DFT results

## Ti at the Σ5 (001) twist GB in bcc Mo, most compressed Mo substitutional site, solute coverage 1/0.99 nm⁻²
r2SCAN meta-GGA results
remark: this method missed its lab check
segregation energy from a substitutional site in bulk Mo (negative if bound): 0.37 eV

## Nb at the coincidence interface of Mo(001) with TiN(001), one solute atom per 0.79 nm², matched at 8:9 surface cells, rotated by 45°, TiN strained by -0.7% and -0.7%
DFT (PBEsol) results
remark: not checked against measurements; an idealized interface, with no sites tried inside the TiN
segregation energy from a substitutional site in bulk Mo (negative if bound) (most stable site): -0.56 eV